Computed values

LAK on r2SCAN geometries gives an O atom (bonded to 1 In, 1 Ga and 1 Zn; to 1 In, 1 Ga and 2 Zn without the defect; 3.39 Å from the defect) at interstitial H (charge +1; as a hydroxyl; nearest metals Zn at 2.4 Å, In at 2.6 Å, In at 2.6 Å, Ga at 2.9 Å and Ga at 3.0 Å) in In-Ga-Zn oxide (amorphous, 1:2:1 metal atomic ratio) (remark: such values missed their lab check; a learned potential made the glass) a quadrupole coupling C_Q of ¹⁷O of 4.93 MHz.